HSE06 with spin–orbit coupling run on Ga2SeTe3Zn (P1, No. 1), electron carriers finished: maximum power factor divided by relaxation time at 300 K = 7.6 ×10¹⁰ W/(m K² s), maximum power factor divided by relaxation time at 600 K = 27 ×10¹⁰ W/(m K² s), maximum power factor divided by relaxation time at 900 K = 50 ×10¹⁰ W/(m K² s)
r2SCAN run on AlF6Ga (R-3, No. 148) finished: E_hull = 4 meV atom⁻¹, cohesive energy Ec = 4.84 eV per atom, volumetric mass density = 3.94 g/cm³
r2SCAN run on α-MgPd3 (I4/mmm), Mg 2p core level, reference: magnesium, in space group 194 finished: XPS binding energy referenced to EF = 48.69 eV, core-level shift = -0.81 eV, initial-state core-level shift = -1.31 eV, BE shift due to core-hole screening = 0.50 eV
r2SCAN+U run on MnNa2O4Si (Pc, No. 7), for T = 300 K finished: median mean free path of heat-carrying phonons = 42 nm, median vg (heat carriers) = 3.1 km s⁻¹, median phonon lifetime (heat-carrying modes) = 12 ps
r2SCAN run on CZn3Zr3 (Fd-3m, No. 227) finished: phonon cutoff energy = 70 meV
HSE06 with spin–orbit coupling run on ScPSe2S2 (P-1), holes finished: maximum power factor divided by relaxation time at 300 K = 16 ×10¹⁰ W/(m K² s), maximum power factor divided by relaxation time at 600 K = 34 ×10¹⁰ W/(m K² s), maximum power factor divided by relaxation time at 900 K = 46 ×10¹⁰ W/(m K² s)
r2SCAN+U+rVV10 run on F4Mn (P2_1/c, No. 14), for T = 300 K finished: frequency at 50% cumulative lattice thermal conductivity for 100 nm grains = 55 1/cm, frequency at 90% cumulative lattice thermal conductivity for 100 nm grains = 295 1/cm
r2SCAN run on beta-Ca3N2 finished: ΔHf = -0.94 eV per atom; vs observed: Ca3N2 (hexagonal): formation enthalpy = -432 kJ/mol, or -0.895 eV/atom
r2SCAN with spin–orbit coupling run on AsCdNa (Pnma, No. 62), electron carriers (remark: The undoped crystal's own electrons and holes change the coefficient by 10 μV/K or more up to 10¹⁸ per cm³ at 600 K and up to 10¹⁹ at 900 K, and the second set's often at heavier doping and lower temperature too. Those values hang on the gap, and on giving electrons and holes the same relaxation time. r2SCAN can close a real gap. HSE06 gives these bands a gap of 0.14 eV) finished: Seebeck coefficient α for a doping density of 1e+18/cm³ at 600 K = -89 uV/K, Seebeck coefficient α for a doping density of 1e+19/cm³ at 600 K = -77 uV/K
r2SCAN run on SrGaF5 (C2/c) (remark: without LO-TO splitting) finished: highest Γ-point phonon frequency = 600 1/cm
r2SCAN run on pyrite-type CdO2 finished: band center of the strongest IR absorption = 223 1/cm, absolute infrared intensity of the most intense band = 361 km/mol, total infrared intensity = 692 km/mol, frequency of the highest polar LO mode = 402 1/cm
PBEsol on HSE06 bands with spin–orbit coupling run on PbS (Pnma), holes finished: μ_drift (300 K) = 120 cm² V⁻¹ s⁻¹, weighted mobility (T = 300 K) = 64 cm² V⁻¹ s⁻¹, diffusion constant at 300 K = 3.1 cm²/s, transport relaxation time τ at 300 K = 25 fs, relative contribution of the acoustic branches to electrical resistivity (nearest 5%) = 0.00, transport effective mass at 300 K = 0.36 m0
r2SCAN run on Cu2V2O7 (Fdd2) finished: percent change in lattice parameter a per 1% change in volume = 1.00, per cent change in b-axis length for a unit-cell volume change of 1 per cent = 0.08, percent expansion of the c axis for 1% volume expansion = -0.07
r2SCAN with spin–orbit coupling run on BaO8SnV2 (C2/m, No. 12), hole carriers finished: Seebeck coefficient α for a doping density of 1e+18/cm³ at 900 K = 798 uV/K, Seebeck coefficient α for a doping density of 1e+19/cm³ at 900 K = 600 uV/K, Seebeck coefficient α for a doping density of 1e+20/cm³ at 900 K = 402 uV/K, Seebeck coefficient α for a doping density of 1e+21/cm³ at 900 K = 210 uV/K
r2SCAN+rVV10 run on AlBaLaSe4 (P2_1/m, No. 11) (remark: has imaginary modes) finished: phonon ω_min (imaginary modes negative) = -41 1/cm, ω_max = 416 1/cm, highest zone-center longitudinal optical phonon frequency = 416 1/cm
r2SCAN+U and PBEsol+U run on S8SnV4 (F-43m, No. 216) (remark: signs depend on the cell's orientation) finished: piezoelectric charge coefficient d14 = 1.2 pC/N, piezoelectric charge coefficient d16 = 1.0 pC/N, piezoelectric charge coefficient d21 = 2.2 pC/N, piezoelectric charge coefficient d22 = -1.0 pC/N, piezoelectric charge coefficient d23 = -0.9 pC/N, piezoelectric charge coefficient d25 = 1.4 pC/N